{"compound": "HfO2", "space_group": "P42/nmc", "system": "+3% biaxial strain in the (110) plane", "method": "PBEsol", "energy relative to the unstrained cell [meV/atom]": 23.52, "mean in-plane stress, positive in tension [GPa]": 11.06}
{"compound": "R-Nb2O5", "system": "-3% uniaxial deformation along [001]", "method": "r2SCAN", "energy relative to the unstrained cell [meV/atom]": 9.846, "uniaxial stress, positive in tension [GPa]": -8.130}
{"compound": "indium aluminum nitride (InAl2N3)", "space_group": "Imm2", "system": "ε_biax = -0.5% in the (010) plane", "method": "PET-MAD-S 1.6 (machine-learned potential)", "energy relative to the unstrained cell [meV/atom]": 0.697, "mean in-plane stress, positive in tension [GPa]": -1.937}
{"compound": "GaAlS2Se", "space_group": "Cm", "system": "ε_biax = -0.5% in the (100) plane", "method": "r2SCAN", "energy relative to the unstrained cell [meV/atom]": 0.345, "mean in-plane stress, positive in tension [GPa]": -0.481}